DFT results

* hydroxylated α-cristobalite SiO2(101) (single silanols, 4.9 OH/nm²), band of the bend of OH bonded to Si (mixed with the Si-O stretch of OH bonded to Si; motion of the slab's own bonds; one mode per cell) at the reacting site before the step O-H* + Ir(MeCp)(chd) → O-Ir(chd)* + MeCpH (chd = 1,3-cyclohexadiene), cell covering 1.6 square nanometres: r²SCAN+rVV10 (remark: such values missed their lab check in r2SCAN+rVV10) harmonic vibrational frequency 982 1/cm